| Crystal | Space group | System | Functional | Remark | Result |
|---|---|---|---|---|---|
| Bi<sub>2</sub>Mn<sub>2</sub>Ba(100) | I4/mmm | film thickness 6.8 Å | HSE12 | not the ground state; doubtful | DOS spin polarization near E<sub>F</sub> 66.13 % |
| Ni<sub>3</sub>AgY<sub>2</sub>Ge<sub>4</sub> | C222 | Si<sub>Ge</sub> center (site 2 of 3), 1 in every 12 substituted | vdW-DF-C09 | - | D(E) averaged from about 0.4 eV below to about 0.4 eV above E<sub>F</sub> 0.473 states/eV per atom |
| YLi<sub>3</sub>As<sub>2</sub>(11-20) | P-3m1 | film thickness 12.6 Å | HSE06 | - | computed min. direct gap 1.645 eV |
| AlPd<sub>2</sub>Sr | Pmmn | - | r2SCAN | - | V/N 22.2 Å^3/atom |
| SnAg<sub>2</sub>BaS<sub>2</sub>Se<sub>2</sub>(100) | C2 | film thickness 12.3 Å | vdW-DF-C09 | doubtful: it includes the strain energy of another functional's geometry | surface formation energy 0.49 J/m^2 |
| PdCoSi | P4/nmm | Ge<sub>Si</sub> center, 1 in every 8 substituted | r2SCAN | - | a-axis length 3.554 angstrom; lattice parameter c 6.007 angstrom; avg. dopant–NN distance (9 neighbors) 2.489 angstrom; ΔV<sub>atom</sub>/V<sub>atom</sub> 0.902 % |
| Y<sub>2</sub>LiNaF<sub>8</sub> | Cmcm | neutral Li<sub>i</sub> center, simulation box of 24 atoms | PBEsol | - | largest on-site spin moment 0.063 Bohr magnetons |
| Mn2AlB2 | P4/mbm | Fe substituting for Mn, 1 in 12 | PBEsol | - | substitutional energy 0.24 eV |
| NiPt<sub>2</sub>Ta(100) | Pmmn | film thickness 4.4 Å | BLYP | - | D(E) averaged from about 0.2 eV below to about 0.2 eV above E<sub>F</sub> 0.960 states/eV per atom |
| Au<sub>2</sub>Nb(10-10) | P6/mmm | film thickness 8.0 Å | HSE06 | - | D(E) averaged from about 0.2 eV below to about 0.2 eV above E<sub>F</sub> 0.550 states/eV per atom |
| Y<sub>8</sub>PSe<sub>4</sub>S<sub>3</sub> | R-3m | neutral C<sub>i</sub> center, 32-atom cell, chemical potentials of the pure elements | BEEF-vdW | doubtful: it includes the strain energy of another functional's geometry | formation enthalpy 2.30 eV |
| PtSrH<sub>4</sub> | Immm | - | mBJ | - | computed largest E<sub>g</sub> near the Fermi energy 2.604 eV; computed energy of the lowest unoccupied state relative to the highest occupied state 2.604 eV |